First-principles data

DFT (r2SCAN) gives intermetallic V₄Mo₃Ir (P4/mmm, tetragonal) (remark: doubtful: two programs disagree under PBEsol) a refractive index at 589 nm of 3.450, an extinction coefficient at 589 nm of 4.225 and an extinction coefficient at 193 nm of 2.850.

DFT (r2SCAN) predicts that Ta2O5 (Pnma) (remark: doubtful: two programs disagree under PBEsol) has a refractive index at 589 nm of 2.230, a refractive index at 193 nm of 2.093 and an extinction coefficient at 193 nm of 0.931. When Ta2O5 (phase not stated) is measured, the refractive index is 2.28 (at 400 nm).